Simulation summary

Formula, Symmetry, Functional, Remark, Energy of mixing from Ta5WRu6 and Ti5WRu6 in the Immm structure [meV/atom]
Ta2Ti3WRu6, Immm, optB86b-vdW, doubtful: it includes the strain energy of another functional's geometry, 37.19